DFT results

DFT (PBE) run on Lu₂CuBeO₅ [P4/nmm, #129] finished: calculated min. direct gap = 0.11 eV